First-principles data

Compound; Case; Method; Remark; Substrate kinetic energy E_k at 36.9 fs [eV]; Substrate kinetic energy E_k at 42.9 fs [eV]; Substrate kinetic energy E_k at 66.8 fs [eV]; Substrate kinetic energy E_k at 86.7 fs [eV]; Substrate kinetic energy E_k at 92.1 fs [eV]; Substrate kinetic energy E_k at 125.5 fs [eV]
bare Si(100), with buckled dimers (p(2×2)); one impact of a neutral 25 eV Ar atom, incident at 75° from the normal, on a line that passes 0.90 Å from Si at the top and 1.96 Å from Si 0.7 Å below the top, slab at 0 K, depths below the host's highest atom, negative above it; r2SCAN molecular dynamics; one trajectory, not a mean; 0.12; 0.12; 0.14; 1.17; 2.49; 3.23